BEEF-vdW run on Ti2SiN (R-3m) finished: density of states within about 0.4 eV of the Fermi energy = 0.734 states/eV per atom
DFT-HSE06 run on AgZnGa, thin (11-20)-oriented layer, about 9 Å thick, with copper in place of the outermost silver (remark: doubtful) finished: density of states within about 0.2 eV of the Fermi energy = 0.251 states/eV per atom
mBEEF run on Cu2SbTe3 (Cc), (010)-oriented surface, 22.0 Å slab finished: vacuum work function = 5.25 eV
DFT-HSE06 run on Pb5HgTe6 (C2/m) (remark: doubtful) finished: calculated largest spacing between adjacent energy levels near the Fermi level = 0.226 eV, calculated E_LUMO − E_HOMO = 0.226 eV
HSE12s run on double perovskite Sr2CeIrO6, neutral v_{Ce} center, 40 atoms/cell finished: total spin moment per cell = 8 μ_B, maximum spin magnetic moment on a single atom = 1.296 μ_B
HISS run on Ti6Bi2N (P-3m1), (0001)-oriented surface, 19.2 Å slab (remark: doubtful: it includes the strain energy of another functional's geometry) finished: surface energy σ = 1.71 J/m^2
r2SCAN+SOC run on Na6MgSn2 (C2/m) finished: calculated band-gap energy = 0.00 eV
DFT-r2SCAN run on La2Pd4Ga3Al (C222) finished: density of states within about 0.4 eV of the Fermi energy = 0.622 states/eV per atom
DFT-PBEsol run on HgZn3S3Te (R3m), neutral v_{Zn} center (site 2 of 3), 32 atoms/cell (remark: doubtful) finished: total spin moment per cell = 0.208 μ_B, maximum spin magnetic moment on a single atom = 0.026 μ_B
DFT-PBEsol run on CoPt2Cu2 (R-3m), (10-11)-oriented surface, 9.2 Å slab finished: density of states within about 0.2 eV of the Fermi energy = 0.833 states/eV per atom, spin polarisation in the vicinity of the Fermi level = -48.67 %, maximum spin magnetic moment on a single atom = 2.004 μ_B
vdW-DF2 run on lithium hexafluorozirconate (Li2ZrF6) (P-31m), (11-20)-oriented surface, 7.5 Å slab finished: conduction band minimum below the vacuum level = 3.75 eV
DFT (LDA) run on Au3Ag (P63/mmc), neutral Au vacancy, 24-atom cell, Ag-rich finished: E_form = 1.30 eV
DFT-HSE06 run on Ca2ScAg3 (P4/mmm), neutral v_{Ag} center (13-fold site), 24 atoms/cell finished: density of states within about 0.4 eV of the Fermi energy = 0.628 states/eV per atom
DFT-r2SCAN run on HfVO4 (Pmmm), (001)-oriented surface, 10.0 Å slab finished: density of states within about 0.2 eV of the Fermi energy = 0.196 states/eV per atom, spin polarisation in the vicinity of the Fermi level = 100 %, maximum spin magnetic moment on a single atom = 1.020 μ_B
DFT-r2SCAN run on Ga3TeSeS, sheet (remark: doubtful) finished: E_vac − E_VBM = 5.48 eV
LAK run on Sc3RhNi2Si3 (Amm2) (remark: doubtful: it includes the strain energy of another functional's geometry) finished: E_form = -0.85 eV/atom
DFT-HSE06 run on Rb2MgFeH6 (P-3m1), neutral Fe_{i} center, pure-element reservoirs, 60-atom supercell finished: E_form = 3.48 eV
DFT-HSE06 run on SmSeO3Cl (Pnma), (010)-oriented surface, 3.6 Å slab finished: conduction band minimum below the vacuum level = 4.44 eV
r2SCAN+D3(BJ)-ATM run on Sr4IrO6 (R-3c) finished: maximum spin magnetic moment on a single atom = 0.514 μ_B
PET-OMat-S (machine-learned potential) run on HgZnTe2 (I-42d) finished: atomic volume = 33.0 Å3/atom
DFT-r2SCAN run on Ga2BAs3 (I-4m2), (100)-oriented surface, 3.8 Å slab finished: conduction band minimum below the vacuum level = 3.69 eV
DFT-PBEsol run on MgRh2In (Fm-3m), (110)-oriented surface, 8.9 Å slab finished: vacuum work function = 4.39 eV
DFT (LDA) run on Ga2AlBAs4 (R3m), neutral v_{B} center, pure-element reservoirs, 72-atom supercell (remark: doubtful: it includes the strain energy of another functional's geometry) finished: E_form = -0.04 eV
r2SCAN+rVV10 run on MgSc3S (Pm-3m), Se_{S} center, 25% Se-doped finished: density of states within about 0.4 eV of the Fermi energy = 0.763 states/eV per atom